crystal, system, method, remark, result
bare Cu(111), "reaction Ru(acac)3 → Ru(acac)2* + acac* (Ru(acac)3 = tris(acetylacetonato)ruthenium), 1.48 nm² cell", rev-vdW-DF2//r²SCAN+rVV10, r2SCAN+rVV10 missed its lab check on barriers; the saddle may be that of another motion, transition-state energy (relative to the separated reactants) -0.09 eV
bare TiN(100), "reaction Mo(cht)(CO)3 → Mo(cht)(CO)2* + CO* (and then CO leaves to the gas; Mo(cht)(CO)3 = tricarbonyl(cycloheptatriene)molybdenum) at a full inhibitor layer of acetylacetone (enol) (bound by Hacac → C5H7O2* + ½ H2; 3.4 per nm²), less one molecule per cell,, 1.78 nm² cell", r²SCAN+rVV10, not checked against measurements; a spectator ligand has slipped on or left its metal, "transition-state energy (relative to the separated reactants) 0.38 eV; activation barrier (from the adsorbed state) 1.21 eV; shift of the transition-state energy by the inhibitor (inhibited less uninhibited surface, each at its best site) 1.44 eV; reaction energy (from the separated reactants to the adsorbed products) -0.10 eV; reaction energy (from the separated reactants to the separated products) 0.84 eV"
amorphous HfO2 with 6.7 F per nm², "reaction [C2H6N]* + MoCl5 → Cl* + [C2H6N]MoCl4 at a full inhibitor layer of (dimethylamino)trimethylsilane (bound by SiMe3(NMe2) + F* → C2H6N* + SiC3H9F; 2.5 per nm²), 1.19 nm² cell", r²SCAN+rVV10, not checked against measurements; an unconfirmed saddle; one patch of a glass that a learned potential made; the slab has a lower form, transition-state energy (relative to the separated reactants) -0.55 eV; activation barrier (from the adsorbed state) 0.41 eV
clean Ru(0001), "reaction [C6H5S]* + Hf(NMe2)4 → NMe2* + [C6H5S]Hf(NMe2)3* (Hf(NMe2)4 = tetrakis(dimethylamido)hafnium) at a full inhibitor layer of benzenethiol (bound by PhSH → C6H5S* + ½ H2; 1.9 per nm²), simulation cell cross-section 1.57 nm²", optB88-vdW//r²SCAN+rVV10, "not checked against measurements; from a constrained structure, not a true saddle", transition-state energy (relative to the separated reactants) 0.54 eV; activation barrier (from the adsorbed state) 1.55 eV
"amorphous SiO2 dried to 1.4 free OH per nm², with strained Si atoms exposed", "reaction Ru(EtCp)2 → RuC14H17* + H* (Ru(EtCp)2 = bis(ethylcyclopentadienyl)ruthenium) at a full inhibitor layer of butanethiol (bound by BuSH → C4H9S* + H*; 0.7 per nm²), simulation cell cross-section 1.45 nm²", HSE06-D3(BJ)//r²SCAN+rVV10, "not checked against measurements; from a constrained structure, not a true saddle; one patch of a glass that a learned potential made; the slab has a lower form", transition-state energy (relative to the separated reactants) 1.05 eV; activation barrier (from the adsorbed state) 2.04 eV
clean W(110), "reaction [C4H7O]* + MoF6 → F* + [C4H7O]MoF5* at a full inhibitor layer of butanal (bound by butanal → C4H7O* + ½ H2; 4.0 per nm²), simulation cell cross-section 1.48 nm²", rev-vdW-DF2//r²SCAN+rVV10, not checked against measurements; the top may be a constrained point on the way into the layer, transition-state energy (relative to the separated reactants) -0.13 eV